DFT results

Task: estimate the HSE06 result for Er substituting for Gd in GdScO3 (Pnma) (12.5% Er).
Answer: calculated highest occupied to lowest unoccupied eigenvalue gap 6.030 eV, total magnetization of the cell 52 Bohr magnetons and max. atomic spin moment m_s 6.847 Bohr magnetons

Q: What does r²SCAN give for the (11-20) facet of RbLi2YCl6 (R-3) (t_film = 13.0 Å)?
A: The ionisation energy is 7.5 eV.

Q: What does r²SCAN give for Mg6Bi2N (Fm-3m) (remark: doubtful)?
A: The near-Fermi-level density of states (DOS, window half-width ≈ 0.4 eV) is 0.343 states/eV per atom.

Task: estimate the r²SCAN result for Pb at the Bi position in Zr6RhBi2 (P-62m) (site fraction 1/6).
Answer: near-Fermi-level density of states (DOS, window half-width ≈ 0.4 eV) 0.823 states/eV per atom

Q: What does OFR2 give for Ag at the Ir position in Mg2Ir2Si (C2/m) (site fraction 1/12)?
A: The substitution energy is 1.8 eV.

Q: What does GGA-PBEsol give for La6Pd12PtZn4 (Amm2) (intermediate pair)?
A: The near-Fermi-level density of states (DOS, window half-width ≈ 0.4 eV) is 0.381 states/eV per atom and the pair binding energy (negative = bound) is 0.511 eV.

Task: estimate the PET-MAD-S 1.6 (machine-learned potential) result for the (10-10) facet of ZrTa2 (P6_3/mmc) (t_film = 14.4 Å).
Answer: E_surf 2.3 J/m2

Task: estimate the HSE06 result for the (100) facet of Bi2O2Se (C2/c) (t_film = 12.4 Å).
Answer: ionisation energy 4.9 eV
Experiment gives Bi2O2Se (I4/mmm) an ionisation energy of 5.1 eV (n-type, valence band level).

Q: What does r²SCAN give for the (001) facet of NiBiSe (P2_13) (t_film = 6.1 Å)?
A: The CBM depth below vacuum is 4.4 eV.

Task: estimate the r²SCAN result for Zn substituting for Al in Ni3CuAl4 (Im-3m) (1 in 16).
Answer: substitution energy 0.7 eV

Task: estimate the r²SCAN result for TiRuRhZn (P4mm).
Answer: near-Fermi-level density of states (DOS, window half-width ≈ 0.2 eV) 0.485 states/eV per atom and average Fermi velocity 4.257 10⁵ m/s

Task: estimate the r2SCAN+SOC result for In substituting for Al (3-fold site) in Ba3Al5 (P63/mmc) (1 in 20).
Answer: near-Fermi-level density of states (DOS, window half-width ≈ 0.4 eV) 0.427 states/eV per atom